Calculated properties

- Pb5ZnS5Te (P1), neutral S vacancy (site 1 of 5), 24-atom cell: HISS calculated widest gap near the Fermi level 0.960 eV, calculated gap between filled and empty levels 0.960 eV